DFT results

Crystal & Space group & Method & Remark & Result \\
\hline
NaB$_2$NbO$_6$ & R-3, no. 148 & DFT-PBEsol & - & shear modulus (Hill average) 38.10 GPa; Young's modulus (Hill average) 93.59 GPa; elastic constant C11 198.7 GPa; elastic constant C12 17.21 GPa; elastic constant C13 20.94 GPa \\
OsCu5 & Cmmm & DFT-HSE06 & - & shear modulus (Hill average) 56.42 GPa; Young's modulus (Hill average) 151.9 GPa; Poisson's ratio (Hill average) 0.346; longitudinal speed of sound in a polycrystal 4.580 km/s; transverse speed of sound in a polycrystal 2.220 km/s; elastic Debye temperature 321.9 K \\
Hf$_2$MnPd & Fm-3m, no. 225 & PET-OMat-S (machine-learned potential) & - & shear modulus (Hill average) 48.20 GPa; Young's modulus (Hill average) 130.9 GPa; elastic constant C11 211.3 GPa; elastic constant C12 125.1 GPa; elastic constant C44 51.90 GPa; Poisson's ratio (Hill average) 0.358 \\
HfVI$_6$ & P-31m, no. 162 & PET-OMat-S+D3(BJ) (machine-learned potential) & not the ground state & shear modulus (Hill average) 7.81 GPa; Young's modulus (Hill average) 19.33 GPa; elastic constant C11 27.44 GPa; elastic constant C12 2.53 GPa; elastic constant C13 2.03 GPa; elastic constant C33 45.04 GPa \\
Pd$_3$CuAu$_2$In$_6$ & R-3, no. 148 & MACE-MPA-0 (machine-learned potential) & - & shear modulus (Hill average) 11.43 GPa; Young's modulus (Hill average) 32.54 GPa; highest zone-centre vibration of the computed cell 171.6 cm⁻¹; energy of mixing from PdAuIn2 and PdCuIn2 in the P-3m1 structure 7.137 meV/atom; Poisson's ratio (Hill average) 0.424 \\
ordered Mg$_{0.25}$Cd$_{0.75}$Se & P-43m, no. 215 & DFT-r2SCAN & - & shear modulus (Hill average) 15.81 GPa; Young's modulus (Hill average) 43.03 GPa; highest zone-centre vibration of the computed cell 276.6 cm⁻¹; energy of mixing from MgSe and CdSe in the F-43m structure 1.735 meV/atom; Poisson's ratio (Hill average) 0.361; longitudinal speed of sound in a polycrystal 3.815 km/s \\
MgAsPN$_4$ & Cc, no. 9 & DFT-PBEsol & - & shear modulus (Hill average) 55.62 GPa; Young's modulus (Hill average) 139.6 GPa; Poisson's ratio (Hill average) 0.255; longitudinal speed of sound in a polycrystal 6.910 km/s; transverse speed of sound in a polycrystal 3.966 km/s \\
ordered CsSr$_{0.5}$Ca$_{0.5}$H$_3$ & Fm-3m, no. 225 & PET-MAD-S 1.6 (machine-learned potential) & - & shear modulus (Hill average) 18.53 GPa; Young's modulus (Hill average) 42.94 GPa; elastic constant C11 52.51 GPa; elastic constant C12 5.17 GPa; elastic constant C44 15.72 GPa; Poisson's ratio (Hill average) 0.158 \\
Y$_6$Sb$_3$TeSe$_2$ & C2/m, no. 12 & MACE-MPA-0 (machine-learned potential) & - & shear modulus (Hill average) 34.94 GPa; Young's modulus (Hill average) 87.77 GPa; highest zone-centre vibration of the computed cell 174.7 cm⁻¹; energy of mixing from Y2SbTe and Y2SbSe in the P4/mmm structure -1.518 meV/atom; Poisson's ratio (Hill average) 0.256; longitudinal speed of sound in a polycrystal 4.266 km/s \\
ScInSe2 & Amm2 & DFT-r2SCAN & - & shear modulus (Hill average) 32.38 GPa; Young's modulus (Hill average) 80.43 GPa; Poisson's ratio (Hill average) 0.242; longitudinal speed of sound in a polycrystal 4.074 km/s; transverse speed of sound in a polycrystal 2.377 km/s; elastic Debye temperature 275.9 K \\
TiNbMo$_3$Al & Amm2, no. 38 & PET-MAD-S 1.6 (machine-learned potential) & doubtful: the cell is unstable against strain in DFT & shear modulus (Hill average) 53.58 GPa; Young's modulus (Hill average) 144.5 GPa; Poisson's ratio (Hill average) 0.349; longitudinal speed of sound in a polycrystal 5.386 km/s; transverse speed of sound in a polycrystal 2.596 km/s; elastic Debye temperature 345.8 K \\
MoNi & P4/nmm, no. 129 & EAM (force field) & doubtful: it relaxed to a cell whose proportions differ from the given one's by over 8% & shear modulus (Hill average) 77.31 GPa; Young's modulus (Hill average) 198.9 GPa; elastic constant C11 253.3 GPa; elastic constant C12 123.3 GPa; elastic constant C13 117.1 GPa; elastic constant C33 191.5 GPa \\
KScC₂O₆ & R-3 & DFT-PBEsol & - & shear modulus (Hill average) 24.48 GPa; Young's modulus (Hill average) 62.80 GPa; elastic constant C11 137.3 GPa; elastic constant C12 34.34 GPa; elastic constant C13 32.82 GPa \\
Mg4ZnTe5 & R3m & PET-MAD-S 1.6 (machine-learned potential) & - & shear modulus (Hill average) 14.21 GPa; Young's modulus (Hill average) 37.75 GPa; elastic constant C11 59.64 GPa; elastic constant C12 26.56 GPa; elastic constant C13 22.84 GPa; elastic constant C33 66.20 GPa \\
SnSi$_2$Ge$_3$ & I-4m2, no. 119 & GFN1-xTB (tight binding) & - & shear modulus (Hill average) 31.53 GPa; Young's modulus (Hill average) 82.71 GPa; elastic constant C11 123.1 GPa; elastic constant C12 40.31 GPa; elastic constant C13 57.66 GPa; elastic constant C33 101.0 GPa \\
Au$_5$Pb & R32, no. 155 & MACE-MPA-0 (machine-learned potential) & - & shear modulus (Hill average) 9.07 GPa; Young's modulus (Hill average) 26.31 GPa; elastic constant C11 89.24 GPa; elastic constant C12 79.77 GPa; elastic constant C13 92.05 GPa; elastic constant C33 126.8 GPa \\